Calculated properties

According to r²SCAN+U+rVV10, TiCl3 [P-1] has an effective mass of holes in a direction inclined at 19° to [10−1] of 6.2 m₀, a mh* (19° from b) of 10 m₀ and an effective mass of holes in a direction inclined at 18° to [101] of 28 m₀.